C49 HfGe2, neutral Hf vacancy defect, Hf-rich; r²SCAN; E_form 2.26 eV
Al2Tm3 [No. 136], (101)-oriented surface, Tm-terminated, with Al beneath; r²SCAN; WF 3.41 eV